First-principles data

Task: estimate the DFT (r2SCAN) result for Rh2ZrGa (I4/mmm).
Answer: permittivity at 633 nm (ε1) 13 and permittivity at 633 nm (ε2) 19